Calculated properties

Within HSE06 on r²SCAN geometries, 4H-SiC (P63mc) doped with 7.6×10²⁰ cm⁻³ B (1.56% of the C sublattice) (periodic neutral impurity centers of 3m symmetry, pseudo-cubic site with a first shell of 4 Si, pristine r2SCAN lattice vectors, non-SOC calculation) (remark: not checked against measurements; another form is close in energy, and other methods may prefer it; its carriers are neither clearly free nor bound; the valence band edge is ill-defined) is found to have a change in energy with doping of the lowest level split from the top of the valence band, for minority spin of -0.172 eV, a spectral weight of the lowest-energy component of the split valence band maximum in the minority-spin channel of 53 %, a minority-spin VB edge shift (doped − undoped), second-lowest split level of 0.475 eV and a host VBM character of the second-lowest VBM-derived minority-spin level of 45 %. O interstitial near the interface of noncrystalline SiO2 on noncrystalline InGaZnO4 (model 2) (in a-InGaZnO4, 1.1 Å from interface 2, bonded to 2 In + 1 Zn for q = +2 and 2 In + 1 Zn for q = -2) was studied in HSE06 (remark: one site in one model), where its net magnetic moment (spin only) in charge state -2 equals 0.00 Bohr magnetons, its closest-neighbor bond length of the O atom, to Zn, charge state -2 equals 1.946 Å and its IAO partial charge on O (charge state -2) equals -0.99 e. Within PBEsol on r²SCAN+rVV10 geometries, (Al + F)-doped rutile TiO2 (8-f.u. cell, 1 Ti replaced with Al, 1 O replaced with F) (lowest-energy arrangement considered, (101) film with in-plane lattice parameters fixed to those of IrO2, SG P1, axes as in ideal rutile) (remark: not checked against measurements; for one orientation of the dopants) is found to have a mean Born effective charge Z*_aa of Al of 3.64 e, an average Born effective charge of Al along the b axis of 3.54 e, an average Born effective charge of Al along the c axis of 3.85 e, a mean Born effective charge Z*_aa of Ti of 5.95 e, an average Born effective charge of Ti along the b axis of 5.69 e and an average Born effective charge of Ti along the c axis of 6.90 e. Within LC-ωPBE-D3(BJ)/SMD//B3LYP-D4, the wet-etch reaction in which HF in water breaks the Si-Si bond of silicon modeled as a Si(SiH3)F2-SiH3 cluster (1 M etchant, 4 more waters treated explicitly, associative channel) (remark: this method missed its lab check; the change with temperature is unreliable) is found to have a log10 of the per-bond transition state theory rate in s⁻¹ at 80 °C in 1 M etchant of -0.8. An oxygen–carbon defect pair (ON–CN) in wurtzite AlN (space group P63mc) (q = 0) was studied in r2SCAN (remark: such values missed their lab check), where its initial-state chemical shift of the nitrogen 1s binding energy for one atom 3.4 Å from the centre of the defect, referenced to the perfect lattice equals 0.21 eV, its initial-state chemical shift of the nitrogen 1s binding energy for one atom 3.8 Å from the centre of the defect, referenced to the perfect lattice equals 0.21 eV, its N 1s ΔBE (initial state, defective minus perfect crystal, 2-atom average at 4.1 Å from the defect center) equals 0.20 eV, its N 1s ΔBE (initial state, defective minus perfect crystal, 2-atom average at 4.4 Å from the defect center) equals 0.23 eV and its N 1s ΔBE (initial state, defective minus perfect crystal, 2-atom average at 4.5 Å from the defect center) equals -0.23 eV. Within rev-vdW-DF2//r²SCAN+rVV10, (ethylcyclopentadienyl)(pyrrolyl)ruthenium adsorbed on a full inhibitor layer of acetic acid (bound by AcOH + OH* → C2H3O2* + H2O; 3.4 per nm²) on a-SiO2 with a surface OH coverage of 4.1 per nm² (1.45 nm² supercell) (remark: not checked against measurements; one patch of a glass that a learned potential made; the slab has a lower form) is found to have a ΔE_ads for the molecularly adsorbed state (negative = stable) of -0.63 eV. an Cu atom dissolved interstitially in amorphous La2Hf2O7 (charge state 0, averaged over the lowest-energy site in each cell) was studied in r²SCAN+rVV10 on r²SCAN geometries (remark: not checked against measurements; a learned potential made the glass; charge or spin leaves the guest in some cells), where its E_sol (ref. bulk Cu) equals 2.22 eV and its E_sol vs. isolated Cu atom equals -1.91 eV. Within r²SCAN with a full core hole, an O atom (neighbours Ga at 1.82 Å (which has 4 O), Zn at 1.95 Å (4 O), In at 2.23 Å (5 O)) in amorphous 4:2:3 indium-gallium-zinc oxide (no defects, quench #2, broadening = 1 eV, energy calibrated to expt. ZnO peak) (remark: not checked against measurements; a learned potential made the glass) is found to have an absolute height of the 1st of 3 peaks in the oxygen K-edge absorption spectrum of 1.11 Mb, a X-ray absorption cross-section σ at the 2nd of 3 O K-edge peaks of 0.63 Mb and an absolute height of the 3rd of 3 oxygen K-edge absorption peaks of 0.42 Mb. the reaction 6 Zn(C2H5)2(g) + 2 MoOF4(g) → Mo(s) + MoO2F2(g) + 6 Zn(C2H5)F(g) + 3 C2H4(g) + 3 C2H6(g) was studied in rev-vdW-DF2 (remark: this method missed its lab check, putting depositions too far uphill), where its reaction energy (electronic) equals -0.60 eV, its Gibbs free energy change at 200 °C for gaseous reactants and products each at 1 bar equals -4.14 eV, its Gibbs free energy change at 300 °C for gaseous reactants and products each at 1 bar equals -4.83 eV and its Gibbs free energy change at 400 °C for gaseous reactants and products each at 1 bar equals -5.51 eV. Within rev-vdW-DF2//r²SCAN+rVV10, AlCl3 adsorbed on diamond(100)-(2×1), with one H on each dimer atom (coverage 0.99 per nm², intact) (remark: not checked against measurements) is found to have an E_ad referenced to 0.5 Al2Cl6 of 0.24 eV. P42/nmc tetragonal ZrO2, La on 12.5% of cation sites, compensating O vacancies on 3.12% of O sites (polar-phase (001) in-plane lattice, ε_∥ = +2%, this phase in its lowest-energy epitaxial orientation, single quasirandom Zr28La4O62 supercell) was studied in r²SCAN+rVV10 (remark: the tetragonal cell is distorted, and is tetragonal only on average), where its volume/cation equals 35.99 Å3 and its (σ_xx + σ_yy)/2 with z along the plane normal, tensile positive equals 6.4 GPa. Within DD-PBE0 on r²SCAN geometries, an extra Sr atom in OSG (SiCOH) in which one quarter of the bridges are CH2 (q = +2, cell-to-cell mean) (remark: not checked against measurements; the glass is a bond-switching model) is found to have an effective migration barrier over 10 Å, measured from the lowest site of 1.53 eV. an isolated pair of neutral P and Mn atoms (lowest electronic state found) was studied in scalar-relativistic r²SCAN, where its E_HOMO at R = 1.1 Å equals -3.67 eV, its E_HOMO at R = 1.2 Å equals -3.63 eV, its E_HOMO at R = 1.3 Å equals -3.89 eV, its E_HOMO at R = 1.4 Å equals -4.29 eV, its E_HOMO at R = 1.5 Å equals -4.07 eV and its E_HOMO at R = 1.6 Å equals -4.20 eV. The reaction [CH3S]* + MoCl5 → Cl* + [CH3S]MoCl4 at a full inhibitor layer of methanethiol (bound by MeSH → CH3S* + ½ H2; 6.2 per nm²) on clean TiN (100) facet (1.78 nm² supercell) was studied in optB88-vdW//r²SCAN+rVV10 (remark: not checked against measurements; from a constrained structure, not a true saddle; its electronic state is in doubt; the adsorbed precursor is ionized, so this holds only at about one per cell), where its reaction barrier from the adsorbed state equals 0.99 eV. the gas-phase reaction Zr(NMe2)3(OEt) → ZrH(NMe2)3 + MeCHO was studied in ωB97M(2)//PBE0-D3(BJ) (remark: not checked against measurements), where its enthalpy of reaction at 298 K equals 229.3 kJ mol⁻¹. The reaction HfCp(NMe2)3 → C11H22HfN3* + H* (by C-H scission; HfCp(NMe2)3 = (cyclopentadienyl)tris(dimethylamido)hafnium) at a full inhibitor layer of N,N-dimethylaniline (bound by PhNMe2 → C8H10N* + ½ H2; 2.0 per nm²), less one molecule per cell, on pristine W(110) (at a gas pressure of 10 Pa, in a 1.48 nm² simulation cell) was studied in transition-state theory on rev-vdW-DF2//r²SCAN+rVV10 (remark: not checked against measurements; with estimated vibrations), where its Arrhenius parameter E_a for the rate constant from the adsorbed state at 250 °C equals 0.55 eV, its log10 of the rate constant from the adsorbed state in s⁻¹ at 250 °C equals 7.8, its log10(k_rev/s⁻¹) at 250 °C equals 2.0 and its log10 of the fraction of impinging molecules that react at 250 °C equals 0.0. Within CCSD(T)//ωB97X-D3(BJ), the gas-phase dissociative electron attachment e⁻ + SiMe2(nPr) → SiMe(nPr) + CH3⁻ (remark: not checked against measurements) is found to have a thermochemical reaction threshold ΔE(0 K) of 2.58 eV. A Zn atom (bonded to 3 O and 1 H; to 4 O without the defect; 2.15 Å from the defect) at an O vacancy holding two H (charge +2; as one H on metal and a hydroxyl; the missing O was bonded to 1 In, 1 Ga and 2 Zn; nearest metals Ga at 1.9 Å, Zn at 2.0 Å, Zn at 2.2 Å, In at 3.1 Å and Ga at 3.5 Å) in amorphous 1:3:6 indium-gallium-zinc oxide was studied in r2SCAN (remark: such values missed their lab check; a learned potential made the glass), where its electric quadrupole interaction constant C_Q(⁶⁷Zn) equals 45.1 MHz and its asymmetry η_Q of the quadrupole coupling tensor equals 0.11. Within rev-vdW-DF2, a (001)-oriented Al3Ta surface (space group I4/mmm) (outer planes as cut: Al2/AlTa/Al2/AlTa at depths of 0.0/2.1/4.3/6.4 Å, axes: 3.8 × 3.8 × 8.6 Å) (remark: not checked against measurements) is found to have a surface formation energy (at mid-range chemical potentials) of 1.77 J/m^2, a surface formation energy (Al-poor limit) of 1.97 J/m^2 and a surface formation energy (Al-rich limit) of 1.58 J/m^2. Within r²SCAN+rVV10//rev-vdW-DF2, Al(CH3)3 adsorbed on the Al-terminated RuAl(100) surface precovered with 14.9 Al atoms/nm² (surface cell area 1.07 nm²) (remark: the same calculation in rev-vdW-DF2 missed its lab check on clean surfaces; an adsorbed state may be short-lived; the layer is metastable) is found to have a ΔE_ads (negative for stable adsorption) of -0.63 eV. An H atom (of a hydroxyl; nearest O at 0.989 and 1.69 Å; its O has In at 2.20 Å (which has 6 O), In at 2.21 Å (5 O), In at 2.36 Å (5 O)) at interstitial H (charge -1; as a hydroxyl; nearest metals In at 2.2 Å, In at 2.4 Å, In at 2.5 Å, In at 3.0 Å and In at 3.4 Å) in a-In2O3 was studied in LAK on r²SCAN geometries (remark: such values missed their lab check, which had only other elements; a learned potential made the glass; it may ionize in a larger cell; metals trap two of the electrons, and in HSE06 such forms are almost never as stable as charge +1), where its ²H quadrupole coupling constant C_Q equals 0.221 MHz and its asymmetry η_Q of the quadrupole coupling tensor equals 0.06. Within rev-vdW-DF2, an ordered monolayer of the carboxylic acid C11H5F17O2 (R-COOH → RCOO* + H*, R = 1H,1H,2H,2H-perfluorodecyl, H* on a surface anion) on pristine (-111) facet of monoclinic-phase HfO2 (surface density 2.29 molecules per nm², 1 in each cell) (remark: not checked against measurements) is found to have a ΔE_rxn per molecule (vs uncoated surface + gas, negative if favourable) of -3.17 eV and a monolayer formation energy per unit area from the uncoated surface and the gas (negative if favourable) of -7.3 eV/nm². Tricarbonyl(trimethylenemethane)ruthenium adsorbed on a full inhibitor layer of trimethoxy(propyl)silane (bound by Si(nPr)(OMe)3 + H* → SiC5H13O2* + CH4O; 2.0 per nm²) on a-TiO2 with a surface OH coverage of 4.1 per nm² (1.46 nm² supercell) was studied in r²SCAN+rVV10 (remark: not checked against measurements; one patch of a glass that a learned potential made), where its ΔE_ads for the molecularly adsorbed state (negative = stable) equals -0.66 eV. an isolated Se⁰–Pd⁰ atom pair (vs. E_cm, classical scattering on the repulsive part of V(r), lowest state found) was studied in scalar-relativistic CCSD(T) (remark: not checked against measurements), where its momentum-transfer cross section at 100 eV equals 4.44 Å², its momentum-transfer cross section at 300 eV equals 2.92 Å², its momentum-transfer cross section at 1000 eV equals 1.61 Å² and its momentum-transfer cross section at 3000 eV equals 0.846 Å².